DFT results

* clean W(110) surface, reaction [C2H5O]* + MoOCl4 → Cl* + [C2H5O]MoOCl3 at a full inhibitor layer of ethanol (bound by EtOH → C2H5O* + ½ H2; 6.7 per nm²), 1.48 nm² cell, gas at 10 Pa: transition-state theory on rev-vdW-DF2//r2SCAN+rVV10 (remark: not checked against measurements; each molecule is taken to wait as the bound ion; other bonds change too; with estimated vibrations) Arrhenius activation energy of desorption of the gaseous product (400 °C) 1.12 eV, log10 of the rate constant of desorption of the gaseous product in s⁻¹ (400 °C) 10.9
* 180° ferroelectric domain wall lying in the (21-30) plane of wurtzite BN, an IDB* with a kink every 2½ cells, whose step moves those kinks, at +4% biaxial strain across the polar axis: PBEsol (remark: not checked against measurements) wall energy 762.6 mJ/m², change in polarization across the wall 401.8 μC/cm²
* hydrogen interstitial defect in a-In-Zn-O, In/Zn = 2/1, mean over samples: HSE06 (relaxed in HSE06) (remark: a learned potential made the glass; not checked against measurements; the RPA puts such levels lower in energy) transition level below conduction band (+1/-1, between each charge's most stable site, counting only the hydride at -1) -1.22 eV
* an adlayer of atomic H on Mo(321), 1.11 nm² cell: RPBE//rev-vdW-DF2 mean formation energy per adsorbate (0.9 per nm², against H2(g)) -0.69 eV, mean formation energy per adsorbate (2.7 per nm², against H2(g)) -0.64 eV, mean formation energy per adsorbate (5.4 per nm², against H2(g)) -0.64 eV, mean formation energy per adsorbate (8.1 per nm², against H2(g)) -0.63 eV, mean formation energy per adsorbate (10.8 per nm², against H2(g)) -0.61 eV, mean formation energy per adsorbate (13.5 per nm², against H2(g)) -0.54 eV